Calculated properties

With r²SCAN, we obtain for ZrVSb (I4/mmm) a cell volume per atom of 20 Å^3/atom.
Calculations on IrRu3Cu2 (P-3m1) with GGA-PBEsol yield a cell volume per atom of 13 Å^3/atom.
Calculations on Hf₂ScRu₄In (P2/m) with GGA-PBEsol yield a cell volume per atom of 16 Å^3/atom.
With GGA-PBEsol, we obtain for Zr₂HfMoC₄ (P2/m) a cell volume per atom of 12 Å^3/atom.